Computed values

LDA gives the (110) surface of Ti2NbIn (space group Fm-3m) (11.6 Å film) a density of states within about 0.2 eV of the Fermi level of 1.199 states/eV per atom.

HSEsol gives SrFeB (space group P4/nmm) a density of states within about 0.2 eV of the Fermi level of 0.359 states/eV per atom, a spin polarisation near the Fermi level of 9.79 % and a largest spin moment on one atom of 1.418 μB.